| Crystal | Symmetry | Case | Theory | Remark | Result |
|---|---|---|---|---|---|
| In3AlAs4 | P-43m | Be on In's site, an ordered alloy | HSE06 + a hydrogenic model with r2SCAN's band mass | spin-orbit coupling matters here, and is left out; not checked against measurements | E(0/-1) - E_VBM 0.04 eV; E_CBM - E(0/-1) 0.99 eV |
| 4H-SiC | - | B_C-O_C associate, 4H polytype, charge 0, Cs symmetry, atom: the defect's B, with 4 Si as neighbours | HSE06 at r2SCAN's lattice | - | Einstein wavenumber ν̃_E in the stiffest direction with the remaining atoms held fixed 843 1/cm |
| gas-phase formation of SiHClI₂ and AlH(CH₃)₂ from SiH₂I₂ and Al(CH₃)₂Cl via ligand exchange | - | - | PW6B95-D3(BJ)//ωB97X-D3(BJ) | not checked against measurements; the saddle lies below the separated products | activation enthalpy ΔH‡ at 298 K for the singlet pathway from isolated reactants 63.9 kJ mol⁻¹ |
| an O vacancy with added NH near the interface of orthorhombic Hf0.5Zr0.5O2(100) on amorphous SiO2 | - | 0.3 Å into the orthorhombic Hf0.5Zr0.5O2 from interface 1 | HISS | one site in one model; the passivant doesn't stay bonded at the defect; the defect moves or rebonds away from this site; includes a wider rearrangement of the stack; its depth differs with its charge; the same calculation in HSE06 missed its lab check | (+5/+4) charge transition level above the VBM of orthorhombic Hf₀.₅Zr₀.₅O₂ 1.85 eV; (+4/0) charge transition level above the VBM of orthorhombic Hf₀.₅Zr₀.₅O₂ 2.43 eV |
| m-HfO₂ | - | Lu_Hf-Fᵢ associate, charge -2, atom: Lu with 7 O at 2.17 to 2.41 Å and 1 F at 2.44 Å, part of the defect | PBEsol ΔSCF on r2SCAN geometries | such values missed their lab check, which had only other elements | Lu 4d XPS chemical shift vs. Lu on the Hf site (q = -1) 0.08 eV |
| SiO₂(101) (α-cristobalite, 4.9 single silanols/nm²) | - | band of the O-H stretch of weakly hydrogen-bonded OH bonded to Si (the lower in wavenumber of 2 such; one mode per cell) at the reacting site before the step O-H* + Hf(MeCp)2Me(OMe) → O-Hf(MeCp)2(OMe)* + CH4, A_cell = 1.6 nm² | GGA-PBEsol | not checked against measurements | IR intensity per cell with the field normal to the surface 15 km/mol |
| reaction Si(SiH₃)(OH)₂-SiH₃ + F⁻ (Si-Si cleavage, aqueous, Si cluster model) | - | with 6 extra explicit water molecules and 1 M etchant, via an associative route | ωB97M-V/SMD//B3LYP-D4 | this method missed its lab check | in vacuo electronic energy contribution to the free energy of activation at 25 °C -79.9 kJ mol⁻¹; solvation part of ΔG_act (continuum model, T = 25 °C) 54.6 kJ mol⁻¹; ΔZPE‡ at 25 °C 4.9 kJ mol⁻¹; thermal enthalpy component of the free energy barrier at 25 °C -0.1 kJ mol⁻¹; entropic contribution (−TΔS‡) to the Gibbs free energy of activation at 25 °C 54.9 kJ mol⁻¹ |
| MoN | Pnma | K migration by the vacancy mechanism, on Mo's site, paired with a vacancy of Mo, axes b < c < a | r²SCAN | a structure wasn't relaxed in its final electronic state | net Bader charge of the K atom in the transition state 0.66 e; K magnetic moment at the saddle point 0.02 μB; relaxation volume ΔV_rel at the transition state 7.0 Å^3; shortest K-N interatomic distance at the saddle point 2.31 Å; shortest K-Mo interatomic distance at the saddle point 2.60 Å |
| GaMe3 adsorbed on GaN(0001), with H on three in four of the top Ga atoms | - | coverage 0.95 per nm², reacted: split into GaC2H6 (on H) and CH3 (on Ga), 1 Ga-C bond opened | ωB97M-V//r2SCAN+rVV10 | not checked against measurements; the slab has an unscreened polarization field; other products may be lower | reactive adsorption energy from the gas (negative if exothermic) -1.96 eV |
| amorphous InGaZnO4 (cooled at 3 K/ps) | - | Zn atom (bonded to 5 O; 2.57 Å from the defect) at interstitial H (charge -1; as a hydroxyl; nearest metals Ga at 2.3 Å, Zn at 2.4 Å, Zn at 2.5 Å, Zn at 2.6 Å and In at 2.6 Å) | LAK on r2SCAN geometries | such values missed their lab check; a learned potential made the glass; it may ionize in a larger cell; metals trap two of the electrons, and in HSE06 such forms are almost never as stable as charge +1 | ⁶⁷Zn NMR quadrupolar coupling parameter C_Q -9.6 MHz |
| isolated Ta adatom on Cu(111) at an A step (square microfacet) | - | - | transition-state theory on PBEsol with r2SCAN+rVV10's prefactor | the same calculation in r2SCAN+rVV10 missed its lab check on barriers; the adatom is metastable, as it's lower once it enters or rearranges the surface; functionals disagree on its spin; only a scale, as the barrier is under 3 kT | rate constant k(100 °C) per path for terrace hops 1.1e+11 s⁻¹; rate constant k(250 °C) per path for terrace hops 2.4e+11 s⁻¹; rate constant k(400 °C) per path for terrace hops 3.6e+11 s⁻¹ |
| a-GaZnO (Ga:Zn = 2:1) | - | O atom (bonded to 3 Ga and 1 Zn at 1.84 to 2.50 Å), non-defective cell, melt-quench realization 5 | LAK on r2SCAN geometries | such values missed their lab check; a learned potential made the glass | ¹⁷O NMR quadrupolar coupling parameter C_Q 4.61 MHz |
| amorphous LaAlO₃ network | - | one Kr atom | r2SCAN+rVV10 | not checked against measurements; a learned potential made the glass; in some cells the energy may include a settling of the glass, or counted from a lower form of the glass | E(host + gas) − E(host) − E(free gas) at the most stable site (median of 5 cells) 1.03 eV; dissolution energy at the most favorable site including zero-point energy (referenced to the free gas, negative for binding, median across 5 cells) 1.05 eV |
| all-amorphous Al₂O₃-on-InGaZnO₄ stack | - | Ga atom (bonded to 3 O at 1.88 to 2.10 Å and 1 Zn at 2.46 Å; 1.4 Å from the defect's centre; 2.7 Å into the amorphous InGaZnO4 from the interface) at an O vacancy (charge 0; 3.9 Å into the amorphous InGaZnO4 from the interface) in a stack | PBEsol ΔSCF on HSE06 geometries | atoms' shifts narrowly missed their lab check; one small model of the interface; includes a wider rearrangement of the stack | Ga 2p chemical shift relative to the same atom in the absence of the defect -0.83 eV; Ga 2p initial-state shift referenced to the same atom without the defect -0.06 eV; core-hole screening contribution to the Ga 2p shift with respect to the same atom in the absence of the defect -0.77 eV |
| a-GaZnO (Ga:Zn = 5:1) | - | O atom (bonded to 3 Ga; 3.68 Å from the defect) at an O vacancy with one H 2.9 Å away (charge -1; as H on metal; the missing O was bonded to 3 Ga; the metals nearest to the vacant site are Ga at 1.6 Å, Ga at 1.6 Å, Ga at 2.1 Å, Ga at 3.4 Å and Ga at 3.4 Å) | HSE06 on r2SCAN geometries | such values missed their lab check; a learned potential made the glass; metals trap two of the electrons | ¹⁷O NMR quadrupolar coupling parameter C_Q 5.84 MHz |
| an N vacancy near the interface of Si3N4 on GaN(1-100) | - | 2.5 Å into the amorphous Si3N4 from interface 2, at a site bonded to 3 Si | HSE | one site in one model; a metastable level; not converged with the cell's size; this method missed its lab check | E(+3/+2) − E_V, with E_V of GaN 1.56 eV; CTL (+3/+2) depth below the GaN CBM 1.65 eV; E_t − E_v (+3/+2), a-Si₃N₄ 0.59 eV; E_CBM(a-Si₃N₄) − ε(+3/+2) 3.86 eV |
| ferroelectric Pca2_1 ZrO₂(111) film sandwiched between Ru(0001) electrodes under short-circuit conditions | - | 6 cation planes thick, hcp Ru strained to fit the film, abrupt single-domain model, polarization counted from cubic fluorite, with 1/2 H added for each outermost cation at its top interface, polarized toward the top interface | TASK on r2SCAN+rVV10 geometries | the same calculation in HSE06 missed its lab check | Schottky barrier for electrons Φ_Bn (P away from the contact) 1.97 eV; electron SBH at the interface on the head side of the polarization vector 2.08 eV; hole barrier height for polarization directed away from the interface 3.14 eV; Schottky barrier for holes Φ_Bp (P toward the contact) 3.03 eV |
| product complex of the gas-phase protolysis MnCp2 + HCl → MnCpCl + CpH | - | sextet | ωB97X-D3(BJ) | - | Σq_Hirshfeld (atoms of reactant 1) 0.27 e; net spin population on the first reactant fragment 4.87 |
| one-layer CuSbP₂Se₆ sheet adopting the CuInP₂S₆ structure | - | upward-pointing dipole, relaxed from a polar starting structure | HSE06 on r2SCAN+rVV10 geometries | not checked against measurements; another form is lower than the polar one | top of the valence band at 0.57 of the distance from Γ to M referred to the vacuum level above -5.737 eV; CBM at Γ vs. vacuum (top surface) -3.756 eV |
| H-decorated V_N near the interface between Al₂O₃ and GaN(0001) | - | in the GaN, 0.9 Å away from interface 2 with Al₂O₃, nitrogen face (000-1) | HSE | one site in one model; includes a wider rearrangement of the stack; the passivant doesn't stay bonded at the defect; an unsure charge correction; not checked against measurements | binding energy of H (positive for bound) referenced to the H interstitial 5.1 Å deep in GaN, E_F at midgap of GaN 0.86 eV |
| a-In–Ga–Zn–O with cation ratio In:Ga:Zn = 1:1:2 | - | O atom (bonded to 1 In, 1 Ga and 2 Zn; 3.49 Å from the defect) at an O vacancy with one H 3.4 Å away (charge -1; as H on metal; the missing O was bonded to 1 Ga and 3 Zn; the metals nearest to the vacant site are Zn at 1.5 Å, Ga at 1.6 Å, Zn at 2.8 Å, Zn at 3.3 Å and Zn at 3.4 Å) | HSE06 on r2SCAN geometries | such values missed their lab check; a learned potential made the glass; metals trap two of the electrons, and in HSE06 such forms are almost never as stable as charge +1 | ¹⁷O NMR quadrupolar coupling parameter C_Q 2.10 MHz |
| h-BN | P63/mmc | Mg on B's site, net spin 1 μB at charge 0 and 0 μB at charge -1 | r²SCAN | it has rearranged away from the named sites; such energies were too low in their lab check | vertical emission energy for radiative electron capture at charge state 0 2.66 eV; vertical excitation energy from the defect level to the CBM, initial charge state -1 3.75 eV; vertical photoluminescence energy for hole capture at charge -1 1.04 eV; E_abs for hole photoemission to the valence band from q = 0 (vertical) 2.12 eV |
| dissociation of adsorbed SiBr₃N(CH₃)₂ into SiBr₂N(CH₃)₂* and Br* on Si-terminated Mo₅Si₃(110) | - | - | harmonic transition-state theory on optB88-vdW//rev-vdW-DF2 | the same calculation in rev-vdW-DF2 missed its lab check on barriers | log10 k_fwd (s⁻¹) at 200 °C 8.3; log10 k_fwd (s⁻¹) at 300 °C 9.0; log10 k_fwd (s⁻¹) at 400 °C 9.5; log10 of the reverse rate constant in s⁻¹ at 300 °C, per site at unit coverages -5.4; log10 of the reactive sticking probability at 300 °C -2.4 |
| MgZnO2 | Pmc21 | Y on Zn's site, an ordered alloy | HSE | - | d_NN(Y–O) at q = +1 2.11 Å; Y displacement from the ideal lattice site, charge state +1 0.12 Å |